Computed values

OH-terminated amorphous SiO2 (4.1 OH nm⁻²), reaction O-H* + Mo(MeCp)(CO)2(NO) → O-Mo(CO)2(NO)* + MeCpH (Mo(MeCp)(CO)2(NO) = dicarbonyl(methylcyclopentadienyl)(nitrosyl)molybdenum) at a full inhibitor layer of bis(dimethylamino)dimethylsilane (bound by SiMe2(NMe2)2 + H* → SiC4H12N* + C2H7N; 2.1 per nm²), less one molecule per cell,, in-plane cell area 1.45 nm² by r2SCAN+rVV10 (remark: not checked against measurements; one patch of a glass that a learned potential made; the reference layer relaxed to a lower form; the slab has a lower form) => reaction energy from the separated reactants to the adsorbed products 0.04 eV, reaction energy between isolated reactants and isolated products 1.27 eV
amorphous Al2O3 with 7.2 OH per square nanometre, following O-H* + MoOF4 → O-MoOF3* + HF, reaction MoOF3* + H2 → MoHF3(OH)*, cell footprint 1.11 nm², gas pressure set to 10 Pa by transition-state theory on rev-vdW-DF2//r2SCAN+rVV10 (remark: not checked against measurements; a lower path may exist; one patch of a glass that a learned potential made; the product can fall back, so it assumes a further step that takes 1 s; the slab has a lower form; with estimated vibrations) => log10 of the net turnover frequency in s⁻¹ at 150 °C, neglecting competing reactions -25.1, log10 of the net turnover frequency in s⁻¹ at 250 °C, neglecting competing reactions -22.6, log10 of the net turnover frequency in s⁻¹ at 350 °C, neglecting competing reactions -20.8, log10 of the net turnover frequency in s⁻¹ at 450 °C, neglecting competing reactions -19.6
bare W(110) surface, H2O adsorbed on a full inhibitor layer of C6H6 (bound by C6H6 → C6H5* + ½ H2; 2.7 per nm²), cell footprint 1.48 nm², gas pressure set to 10 Pa by transition-state theory on r2SCAN+rVV10 (remark: this method missed its lab check on layers' densities and losses; includes a rearrangement of the surface) => log10(equilibrium coverage) of the molecularly adsorbed species at 250 °C, as a fraction of sites and with reactions neglected -9.1
amorphous HfO2 with 6.7 OH per nm², reaction [C4H10O3Si]H* + HfCl4 → [C4H10O3Si]HfCl3* + HCl at a full inhibitor layer of butyltrihydroxysilane (bound by Si(nBu)(OH)3 + OH* → SiC4H11O3* + H2O; 4.2 per nm²), less one molecule per cell,, 1.19 nm² cell by optB88-vdW//r2SCAN+rVV10 (remark: not checked against measurements; an unconfirmed saddle; one patch of a glass that a learned potential made; the reference layer relaxed to a lower form) => E_TS relative to the separated reactants -0.44 eV, activation energy from the adsorbed state 1.19 eV
TiN(100) (clean surface), reaction Ru(tmm)(CO)3 → Ru(tmm)(CO)2* + CO* (Ru(tmm)(CO)3 = tricarbonyl(trimethylenemethane)ruthenium) at a full inhibitor layer of isopropanol (bound by iPrOH → C3H7O* + ½ H2; 5.0 per nm²), less one molecule per cell,, cell footprint 1.78 nm², gas pressure set to 10 Pa by transition-state theory on rev-vdW-DF2//r2SCAN+rVV10 (remark: not checked against measurements; from a constrained structure, not a true saddle; its electronic state is in doubt; the top may be a constrained point on the way into the layer; with estimated vibrations) => Arrhenius activation energy referenced to the adsorbed state at 250 °C 1.47 eV, decadic logarithm of the rate coefficient in s⁻¹ for reaction out of the adsorbed state at 250 °C -2.9, log10 of the one-way (forward) rate per site in s⁻¹ at 250 °C, with no reverse reaction -12.8
(2×2) oxygen-covered Ru(0001) surface (¼ ML in threefold hcp sites), reaction HfCp(NMe2)3 → Hf(C5H5)(NMe2)2* + NMe2* (HfCp(NMe2)3 = (cyclopentadienyl)tris(dimethylamido)hafnium), in-plane cell area 1.01 nm² by RPBE//r2SCAN+rVV10 (remark: not checked against measurements) => reaction energy with the products still adsorbed and the surface annealed, referenced to the separated reactants 0.99 eV
Si(100)-(2×1), with one H on each dimer atom, carrying the product of MoOCl4 → MoOCl3* + Cl* (opening one of the surface's Si-Si bonds), reaction MoCl3(μ-O)* + H2 → MoHCl2(μ-O)* + HCl, 1.18 nm² cell by rev-vdW-DF2//r2SCAN+rVV10 (remark: not checked against measurements; a lower path may exist; the precursor's own reaction is doubtful) => activation energy from the adsorbed state 0.99 eV, E_TS relative to the separated reactants 0.94 eV, maximum barrier from a local minimum on the reaction path 1.24 eV
bare Cu(111), reaction C12H28NSi* + H2 → SiMe2(nOct)(NMe2) + H* at a full inhibitor layer of (dimethylamino)dimethyl(octyl)silane (bound by SiMe2(nOct)(NMe2) → SiC12H28N* + ½ H2; 1.3 per nm²), 1.48 nm² cell, gas at 10 Pa by transition-state theory on optB88-vdW//r2SCAN+rVV10 (remark: r2SCAN+rVV10 missed its lab check on layers' densities and losses) => Arrhenius activation energy of the gaseous product's desorption step, 250 °C 1.74 eV, log10(k_des/s⁻¹) of the gaseous product at 250 °C 3.4
β-Si3N4(0001) with 6.0 × 10¹⁴ cm⁻² OH and 6.0 × 10¹⁴ cm⁻² NH, reaction N-H* + Ru(C6H6)(chd) → N-Ru(chd)(C6H6·H)* (Ru(C6H6)(chd) = (benzene)(1,3-cyclohexadiene)ruthenium), in-plane cell area 1.50 nm² by r2SCAN+rVV10 (remark: this method missed its lab check on barriers; a lower path may exist; a structure isn't fully relaxed; other bonds change too; the saddle may be that of another motion; the slab has a lower form) => activation energy from the adsorbed state 3.31 eV, E_TS relative to the separated reactants 2.54 eV